{"compound": "Ca-Sc-Mg-Au compound CaScMg2Au4", "space_group": "R-3m, #166", "method": "DFT (r2SCAN)", "average volume per atom [Å^3/atom]": 19.6}
{"compound": "In-Ga-Sn compound In8Ga5Sn", "space_group": "I-4, #82", "method": "DFT (r2SCAN)", "average volume per atom [Å^3/atom]": 24.3}
{"compound": "barium gold silicide (BaAu6Si2)", "space_group": "P4/mmm, #123", "method": "DFT (r2SCAN)", "average volume per atom [Å^3/atom]": 23.2}
{"compound": "zirconium aluminum carbide (Zr2AlC)", "space_group": "R-3m, #166", "method": "DFT (r2SCAN)", "average volume per atom [Å^3/atom]": 17.3}
{"compound": "yttrium bismuth sulfide (Y3Bi2S)", "space_group": "P-3m1, #164", "method": "r²SCAN+rVV10", "average volume per atom [Å^3/atom]": 27.5}
{"compound": "calcium hafnium nitride (CaHf5N6)", "space_group": "C2/m, #12", "method": "DFT (r2SCAN)", "average volume per atom [Å^3/atom]": 11.9}
{"compound": "Ba2Pt4CuSn3", "space_group": "P-4m2", "method": "DFT (r2SCAN)", "average volume per atom [Å^3/atom]": 23.3}
{"compound": "MnNi2Rh", "space_group": "I-4m2", "method": "DFT (r2SCAN)", "average volume per atom [Å^3/atom]": 12.1}